At the HSE06 ΔSCF on r²SCAN+rVV10 geometries level, an N atom (in C6H18N3Sn; bonded to 2 C and Sn; one of 3 alike) of reacted Sn(NMe2)4 (split into C6H18N3Sn (on Ge) and C2H6N (on Si)) on Si<sub>0.5</sub>Ge<sub>0.5</sub>(100)(2×1) surface with one hydrogen atom bonded to each end of every dimer (adsorption density 0.82 nm⁻²) (remark: not checked against measurements; one random arrangement of the alloy; other products may be lower) shows a N 1s XPS peak shift in binding energy, referenced to the N site bonded to 2 C and Sn in the gas-phase TDMASn precursor of -1.12 eV.
At the r²SCAN ΔSCF on HSE06 geometries level, an N atom (bonded to 2 Si at 1.75 to 1.78 Å and 1 Ga at 1.98 Å; 2.7 Å from the defect's centre; 1.3 Å into the amorphous Si3N4 from the interface at the Ga face (0001) of GaN) at an N vacancy (charge -1; 1.5 Å into the amorphous Si3N4 from the interface at the Ga face (0001) of GaN) in a stack of Si3N4 on the polar faces of GaN (remark: atoms' shifts narrowly missed their lab check; one small model of the interface; a bond of the stack has broken; includes this model's interface dipole) shows a N 1s binding energy shift referenced to the average in the interior of defect-free GaN of -0.71 eV.
According to PBEsol ΔSCF on r²SCAN geometries, an interstitial platinum atom (Pt<sub>i</sub>) in β-N<sub>4</sub>Si<sub>3</sub> (charge -2, atom: N with 3 Si at 1.71 to 1.77 Å, 3.0 Å from the defect) (remark: such values missed their lab check) has a N 1s binding energy shift with respect to the corresponding site in the pristine bulk of -1.25 eV and a N 1s core-level shift with respect to the site-averaged pristine bulk value of -1.15 eV.
At the PBEsol ΔSCF on r²SCAN geometries level, the nitrogen-selenium pair (N<sub>Si</sub>–Se<sub>Si</sub>) in diamond cubic Si (charge +1, atom: N with 3 Si at 1.83 to 1.84 Å, part of the defect) (remark: such values missed their lab check; one k-point can split like atoms by about 0.3 eV) shows a N 1s binding energy minus that of nitrogen substituting for silicon in charge state -1 of 0.73 eV.
At the HSE06 ΔSCF level, an N atom (bonded to 1 H at 1.00 Å, 1 Al at 1.91 Å and 2 Ga at 1.97 Å; bonded to the added H; 6.4 Å into the Al0.25Ga0.75N from the interface at the Ga face (0001) of GaN) at interstitial H (charge +1; 5.4 Å into the Al0.25Ga0.75N from the interface at the Ga face (0001) of GaN) in a stack of epitaxial Al<sub>0.25</sub>Ga<sub>0.75</sub>N constrained to the in-plane lattice of its GaN(0001) substrate (remark: atoms' shifts narrowly missed their lab check; one small model of the interface; the alloy is an ordered stand-in) shows a ΔBE (N 1s, same atom, with defect minus without) of 1.31 eV.
At the PBEsol ΔSCF on HSE06 geometries level, an N atom (bonded to 4 Ga at 1.94 to 1.95 Å; 5.0 Å from the defect's centre; 4.0 Å into the GaN from the interface at the Ga face (0001) of GaN) at interstitial H (charge -1; 5.2 Å into the GaN from the interface at the Ga face (0001) of GaN) in a stack of SiO<sub>2</sub> on polar GaN surfaces (remark: atoms' shifts narrowly missed their lab check; one small model of the interface) shows a N 1s binding energy shift referenced to the average in the interior of defect-free GaN of -0.32 eV, an initial-state contribution to the N 1s core-level shift relative to the mean line position inside defect-free GaN of -0.34 eV and a screening contribution to the N 1s core-level shift, referenced to the average inside the GaN without the defect of 0.02 eV.
At the PBEsol ΔSCF on r²SCAN+rVV10 geometries level, an N atom (bonded to 2 H, and to 2 Mo of the surface) of intact adsorbed NH2 on bare Mo(110) slab (adsorption density 0.89 nm⁻²) (remark: not checked against measurements) shows a ΔE<sub>B</sub>(N 1s) relative to N bound to 3 H in NH<sub>3</sub>(g), with the adsorbate-free work function φ added to the Fermi-referenced E<sub>B</sub> of -2.67 eV.
At the RPBE ΔSCF on r²SCAN+rVV10 geometries level, an N atom (bonded to 2 C and Sn, and to Ru of the surface; one of 2 alike) of intact adsorbed Sn(NMe2)4 on bare (110) face of RuAl (adsorption density 1.00 nm⁻²) (remark: not checked against measurements; partly dissociated, with a bond stretched by over 18%; at best metastable, as a reacted form is lower) shows a vacuum-referenced N 1s binding-energy shift (using the adsorbate-free surface work function) relative to N bonded to 2 C and Sn in gaseous Sn(NMe2)4 of -0.90 eV.
At the HSE06 ΔSCF on r²SCAN+rVV10 geometries level, an N atom (bonded to 2 H and N; accepting an H bond from O, donating an H bond to O) of intact adsorbed N2H4 on hydroxylated (-111) surface of monoclinic HfO<sub>2</sub> with 2.3 terminal and 2.3 bridging OH groups per nm² (adsorption density 0.76 nm⁻²) (remark: not checked against measurements) shows a BE(N 1s) − BE(N 1s, N bonded to 2 H and N in N<sub>2</sub>H<sub>4</sub> gas) of -0.32 eV.
According to PBEsol ΔSCF on r²SCAN geometries, a nitrogen interstitial (N<sub>i</sub>) in 2H-AlN (charge -3, atom: N with 5 Al at 1.78 to 2.03 Å, part of the defect) (remark: such values missed their lab check) has a ΔE<sub>B</sub>(N 1s) relative to the perfect crystal of -3.53 eV.
According to PBEsol ΔSCF on r²SCAN+rVV10 geometries, an N atom (bonded to 2 C and Ga) of intact adsorbed Ga(NMe2)3 on (101) surface of α-cristobalite SiO<sub>2</sub> with a single-silanol density of 4.9 nm⁻² (adsorption density 0.61 nm⁻²) (remark: not checked against measurements; at best metastable, as a reacted form is lower) has a core-level N 1s binding-energy shift (relative to N bonded to 2 C and Ga in gaseous Ga(NMe2)3) of 0.12 eV.
According to HSE06 ΔSCF on r²SCAN+rVV10 geometries, an N atom (in C6H18HfN3; bonded to 2 C and Hf, and to Ga of the surface) of the adsorbed product of the step O-H* + Hf(NMe2)4 → O-Hf(NMe2)3* + HNMe2 on amorphous InGaZnO<sub>4</sub> with 6.9 OH groups/nm² (adsorption density 0.86 nm⁻²) (remark: not checked against measurements; one small patch, and a learned potential made the glass; the surface is metastable, as it has a lower form; the product may have lower forms) has a N 1s BE shift from N attached to 2 C and one Hf in TDMAHf vapor of 0.51 eV.
According to PBEsol ΔSCF on r²SCAN+rVV10 geometries, an N atom (in C6H6N; bonded to H and C, and to Y of the surface) of the adsorbed product of the step OH* + aniline → NHPh* + H2O on hydroxylated bixbyite Y2O3(111), with 3.1 bridging OH per nm² (coverage 0.52 per nm²) (remark: not checked against measurements; the product may have lower forms) has a N 1s core-level shift (CLS) referenced to N bonded to 2 H and C in a free aniline molecule of -3.75 eV.
At the PBEsol ΔSCF on r²SCAN+rVV10 geometries level, an N atom (bonded to 2 C) of intact adsorbed 1,2,4-triazole on Ru(0001) with one hcp-bound O atom per four top-layer Ru atoms (2×2 periodicity) (adsorption density 0.99 nm⁻²) (remark: not checked against measurements) shows a core-level N 1s binding-energy shift (relative to N bonded to 2 C in gaseous triazole, after adding the adsorbate-free surface's work function) of -0.99 eV.
At the r²SCAN ΔSCF level, an oxygen divacancy (V<sub>O</sub>–V<sub>O</sub>) in sinoite (N<sub>2</sub>OSi<sub>2</sub>) (charge 0, atom: N with 3 Si at 1.74 to 1.76 Å, 2.6 Å from the defect) (remark: such values missed their lab check) shows a ΔE<sub>B</sub>(N 1s) relative to the perfect crystal of -0.16 eV, an initial-state contribution to the N 1s core-level shift relative to the perfect crystal of 0.18 eV and a screening contribution to the N 1s binding-energy shift with respect to the pristine crystal of -0.34 eV.
At the LAK ΔSCF on r²SCAN geometries level, an N atom (bonded to 6 Ti at 1.97 to 2.46 Å; 2.1 Å from the defect's centre; 4.0 Å into the electrode from the electrode's outer plane) at interstitial O (3.2 Å into the electrode from the electrode's outer plane) in a stack of TiN(001)/amorphous HfO<sub>2</sub>/TiN(001) (remark: atoms' shifts narrowly missed their lab check; one small model of the interface; the stack has a lower, rebuilt form) shows a ΔBE (N 1s, same atom, with defect minus without) of -0.83 eV.
According to HSE06 ΔSCF on r²SCAN+rVV10 geometries, an N atom (in C9H17N2Zr; bonded to 2 C and Zr; accepting an H bond from O; one of 2 alike) of the adsorbed product of the step O-H* + ZrCp(NMe2)3 → O-Zr(C5H5)(NMe2)2* + HNMe2 on hydroxylated hexagonal La<sub>2</sub>O<sub>3</sub>(0001) (10.0 OH/nm²) (adsorption density 0.83 nm⁻²) (remark: not checked against measurements; one of several forms of this termination; the surface is metastable, as it has a lower form; the product may have lower forms; a little less sure, as it converged slowly) has a shift in N 1s binding energy from that of N bonded to 2 C and Zr in tris(dimethylamido)cyclopentadienylzirconium vapour of -1.83 eV.
According to PBEsol ΔSCF on r²SCAN geometries, the indium-vacancy pair (In<sub>Ga</sub>–V<sub>N</sub>) in hexagonal GaN (charge +1, atom: N with 3 Ga at 1.92 to 1.94 Å and 1 In at 2.16 Å, 2.2 Å from the defect) (remark: such values missed their lab check) has a ΔE<sub>B</sub>(N 1s) relative to the perfect crystal of 0.09 eV.
According to PBEsol ΔSCF on r²SCAN+rVV10 geometries, an N atom (bonded to H and 2 C, and to Al of the surface) of intact adsorbed HNMe2 on bare alpha-Al<sub>2</sub>O<sub>3</sub> (0001) (adsorption density 0.73 nm⁻²) (remark: not checked against measurements) has a core-level N 1s binding-energy shift (relative to N bonded to H and 2 C in gaseous HNMe2) of 1.44 eV.
At the PBEsol ΔSCF on HSE06 geometries level, an N atom (bonded to 2 Si at 1.64 to 1.65 Å with an angle of 137°; 3.0 Å from the defect's centre; 3.7 Å into the amorphous Si3N4 from the interface at the N face (000-1) of Al0.25Ga0.75N) at an N vacancy (charge -1; 1.8 Å into the amorphous Si3N4 from the interface at the N face (000-1) of Al0.25Ga0.75N) in a stack of Si<sub>3</sub>N<sub>4</sub> on polar Al<sub>0.25</sub>Ga<sub>0.75</sub>N surfaces (remark: atoms' shifts narrowly missed their lab check; one small model of the interface) shows a ΔBE (N 1s, same atom, with defect minus without) of -2.25 eV, an initial-state contribution to the N 1s core-level shift relative to the same atom without the defect of -2.34 eV and a final-state contribution to the N 1s core-level shift relative to the same atom without the defect of 0.09 eV.
At the r²SCAN ΔSCF on r²SCAN+rVV10 geometries level, an N atom (bonded to 2 Si and 3 Ti of the surface) of reacted NF3 (split into N (on Si and Ti), F (on Si) and 2 × F (on Ti)) on bare C54-TiSi2(001) (coverage 0.64 per nm²) (remark: not checked against measurements; the thin slab distorts; the surface is metastable, as it has a lower form; other products may be lower) shows a ΔE<sub>B</sub>(N 1s) relative to N bound to 3 F in NF<sub>3</sub>(g), with the adsorbate-free work function φ added to the Fermi-referenced E<sub>B</sub> of -12.96 eV, an initial-state N 1s binding energy shift (vs. N bound to 3 F in gaseous NF<sub>3</sub>, work function of the adsorbate-free surface added) of -7.84 eV and a screening contribution to the N 1s binding energy shift with respect to N bound to 3 F in gaseous NF<sub>3</sub>, with the work function of the adsorbate-free surface added of -5.12 eV.
According to r²SCAN ΔSCF on r²SCAN+rVV10 geometries, an N atom (in C6H18HfN3; bonded to 2 C and Hf; one of 2 alike) of the adsorbed product of the step Hf(NMe2)4 → Hf(NMe2)3* + NMe2* on bare (110) face of GaAs (adsorption density 0.74 nm⁻²) (remark: not checked against measurements; the product may have lower forms) has a N 1s BE shift from N attached to 2 C and one Hf in TDMAHf vapor of 0.24 eV, an initial-state term of ΔE<sub>B</sub>(N 1s), referenced to N coordinated to 2 C and Hf in the free Hf(NMe₂)₄ molecule of 1.80 eV and a ΔBE_final-state(N 1s) vs. N bonded to 2 C and Hf in Hf(NMe2)4(g) of -1.56 eV.
At the RPBE ΔSCF on r²SCAN+rVV10 geometries level, an N atom (bonded to 2 H and C, and to Co of the surface) of intact adsorbed aniline on bare Co(0001) (coverage 1.19 per nm²) (remark: not checked against measurements) shows a core-level N 1s binding-energy shift (relative to N bonded to 2 H and C in gaseous aniline, after adding the adsorbate-free surface's work function) of -0.05 eV.
At the r²SCAN ΔSCF on r²SCAN+rVV10 geometries level, an N atom (bonded to 3 C, and to Ti of the surface) of intact adsorbed NEt3 on bare (100) face of TiN (adsorption density 0.86 nm⁻²) (remark: not checked against measurements; the hole is probably overscreened in this small cell) shows a core-level N 1s binding-energy shift (relative to N bonded to 3 C in gaseous NEt3, after adding the adsorbate-free surface's work function) of -0.44 eV and a final-state (screening) part of the N 1s shift (relative to N bonded to 3 C in gaseous NEt3, after adding the adsorbate-free surface's work function) of -1.90 eV.
At the PBEsol ΔSCF on r²SCAN geometries level, a boron–nitrogen divacancy (V<sub>B</sub>–V<sub>N</sub>) in zincblende BN (charge -2, atom: N with 3 B at 1.46 to 1.47 Å, 1.7 Å from the defect) (remark: such values missed their lab check) shows a ΔE<sub>B</sub>(N 1s) relative to the perfect crystal of -3.63 eV.
According to PBEsol ΔSCF on HSE06 geometries, an N atom (bonded to 1 H at 1.02 Å and 3 Ga at 1.95 Å; 1.1 Å into the GaN from the interface at the N face (000-1) of GaN) in a stack of Al2O3 on GaN(0001) (remark: atoms' shifts narrowly missed their lab check; one small model of the interface; the glass has partly ordered) has a N 1s CLS vs. mean BE inside GaN of 0.82 eV, an initial-state (IS) term of the N 1s core-level shift (CLS) with the mean line inside the GaN set to zero of 0.28 eV and a screening contribution to the N 1s binding energy shift relative to the average in the GaN interior of 0.54 eV.
According to r²SCAN ΔSCF on r²SCAN+rVV10 geometries, an N atom (in C12H33HfN4; bonded to H, 2 C and Hf; donating an H bond to O) of reacted Hf(NEtMe)4 (turned into C12H33HfN4 (with H from the slab, on O and Zr)) on surface-hydroxylated m-ZrO<sub>2</sub>(-111) (4.5 OH_br/nm²) (adsorption density 0.75 nm⁻²) (remark: not checked against measurements; other products may be lower) has a binding-energy offset of the N 1s photoemission line from that of N bonded to one Hf and 2 C in Hf(NMeEt)4 gas of 1.08 eV, an initial-state contribution to the N 1s core-level shift relative to N bonded to 2 C and Hf in gas-phase Hf(NEtMe)4 of 1.57 eV and a final-state contribution to the N 1s core-level shift relative to N bonded to 2 C and Hf in gas-phase Hf(NEtMe)4 of -0.49 eV.
According to r²SCAN ΔSCF on r²SCAN+rVV10 geometries, an N atom (bonded to 4 W of the surface) of reacted NO (split into N (on W) and O (on W)) on bare W(110) (coverage 0.88 per nm²) (remark: not checked against measurements; other products may be lower) has a ΔE<sub>B</sub>(N 1s) relative to N bound to 3 H in NH<sub>3</sub>(g), with the adsorbate-free work function φ added to the Fermi-referenced E<sub>B</sub> of -3.96 eV, an initial-state N 1s binding energy shift (vs. N bound to 3 H in gaseous NH<sub>3</sub>, work function of the adsorbate-free surface added) of 1.63 eV and a screening contribution to the N 1s binding energy shift with respect to N bound to 3 H in gaseous NH<sub>3</sub>, with the work function of the adsorbate-free surface added of -5.59 eV.
At the PBEsol ΔSCF on r²SCAN+rVV10 geometries level, an N atom (in C6H18HfN3; bonded to 2 C and Hf, and to Zn of the surface; one of 2 alike) of the adsorbed product of the step Hf(NMe2)4 → Hf(NMe2)3* + NMe2* on clean (10-10) surface of wurtzite ZnO (adsorption density 0.75 nm⁻²) (remark: not checked against measurements; the product may have lower forms) shows a N 1s BE shift from N attached to 2 C and one Hf in TDMAHf vapor of 0.60 eV.
According to RPBE ΔSCF on r²SCAN+rVV10 geometries, an N atom (bonded to 3 C; one of 2 alike) of intact adsorbed 1,3-dimethylimidazol-2-ylidene on bare Cu(111) slab (adsorption density 1.14 nm⁻²) (remark: not checked against measurements; the hole is probably overscreened in this small cell) has a core-level N 1s binding-energy shift (relative to N bonded to 3 C in gaseous IMe, after adding the adsorbate-free surface's work function) of -0.17 eV.
According to HSE06 ΔSCF on r²SCAN geometries, N on O's site next to interstitial H in Cu2O [Pn-3m] (charge 0, atom: N with 1 H at 1.05 Å and 4 Cu at 1.84 to 1.92 Å, part of the defect) (remark: such values missed their lab check) has a N 1s binding energy minus that of nitrogen substituting for oxygen in charge state -1 of 2.29 eV.
According to r²SCAN ΔSCF, the carbon-nitrogen pair (C<sub>Si</sub>–N<sub>C</sub>) in 4H-CSi [No. 186] (4H polytype, charge +1, on the Si site with 4 C at 1.88 to 1.89 Å and the C site with 4 Si at 1.88 to 1.90 Å, atom: N with 3 Si at 1.78 Å, part of the defect) (remark: such values missed their lab check) has a N 1s binding energy minus that of nitrogen substituting for carbon in charge state +1 of -1.61 eV, an initial-state term of ΔE<sub>B</sub>(N 1s) (reference: N on the C site, defect charge +1) of -1.74 eV and a N 1s XPS shift due to final-state effects (referenced to nitrogen substituting for carbon in the +1 charge state) of 0.13 eV.